Sc7NbB16 [P6/mmm, no. 191] was studied in r2SCAN, where its ΔEf equals -0.9 eV/atom. Within r2SCAN, rock salt manganous oxide [Fm-3m, no. 225] is found to have a ΔEf of -1.9 eV/atom. In experiments on it, the formation enthalpy is -92 kcal/mol (manganosite, 298 K). Within r2SCAN+rVV10, TbSbTe [P4/nmm] is found to have a ΔEf of -1.3 eV/atom. Co4Ga3Ge [Im-3m, no. 229] was studied in r2SCAN, where its ΔEf equals -0.1 eV/atom. PtAu2 [I4/mmm, no. 139] was studied in r2SCAN, where its ΔEf equals 0.0 eV/atom. Within r2SCAN, ZrNbNi6 [Pmm2] is found to have a ΔEf of -0.3 eV/atom. Within r2SCAN+rVV10, R-13B1 [P21/c, no. 14] is found to have a ΔEf of -1.4 eV/atom. LiAcBi [P-6m2, no. 187] was studied in r2SCAN+rVV10, where its ΔEf equals -0.9 eV/atom. ScRuP [Pnma, no. 62] was studied in r2SCAN, where its ΔEf equals -1.2 eV/atom. Within r2SCAN+rVV10, Ca2Mg2P3 [C2/m, no. 12] is found to have a ΔEf of -1.1 eV/atom. Within r2SCAN, Mg2Ni3P [R-3m, no. 166] is found to have a ΔEf of -0.5 eV/atom. Within r2SCAN+rVV10, Mg2In2S5 [P3m1, no. 156] is found to have a ΔEf of -1.1 eV/atom. Within r2SCAN, Sc5ZrN4 [C2/m] is found to have a ΔEf of -1.7 eV/atom. Within r2SCAN, Ni5O8 [R-3m, no. 166] is found to have a ΔEf of -1.0 eV/atom. Within r2SCAN, Ta3Co5 [Cmcm, no. 63] is found to have a ΔEf of -0.1 eV/atom. Nb3Be3B [Cmcm, no. 63] was studied in r2SCAN, where its ΔEf equals -0.4 eV/atom. Within PBEsol, LiCu2Sn [P63/mmc, no. 194] is found to have a ΔEf of -0.2 eV/atom. Zn2FeAl3O8 [R-3m] was studied in r2SCAN, where its ΔEf equals -2.6 eV/atom. Y3ScO6 [R-3, no. 148] was studied in r2SCAN, where its ΔEf equals -3.9 eV/atom. Nb12AlSn3 [Pmmm] was studied in r2SCAN, where its ΔEf equals -0.2 eV/atom. Within r2SCAN, La16IrSi11 [P-4, no. 81] is found to have a ΔEf of -0.7 eV/atom. Ge2SiSe6 [I-42d] was studied in r2SCAN+rVV10, where its ΔEf equals -0.4 eV/atom. Within HSE06, Mg7Ta16AsO48 [Fmmm, no. 69] is found to have a ΔEf of -2.9 eV/atom. Na3BrCl2 [P-3m1, no. 164] was studied in r2SCAN, where its ΔEf equals -2.0 eV/atom.